First-principles data

1. O2Si (P3121), low-quartz structure, stretched by the same strain along both in-plane axes of (11-20), thickness free to change: r2SCAN meta-GGA (remark: past the peak, where the crystal may have given way; past the first instability in r2SCAN) mean in-plane true stress (at 27% biaxial strain) 38.6 GPa